Computed values

Within WC, W6CoCu (Pm-3) is found to have a ΔEf of 0.22 eV atom⁻¹.